Calculated properties

With optB88-vdW//rev-vdW-DF2, we obtain for MoCp(CO)2(NO) adsorbed on Mo(110) precovered with 11.4 O per nm² (1.75 nm² cell) (remark: the same calculation in rev-vdW-DF2 missed its lab check on clean surfaces; the layer rearranges into a higher form than its reference, and a lower one may exist; the layer has a lower arrangement that the search missed) an adsorption energy (negative if bound) of -3.00 eV.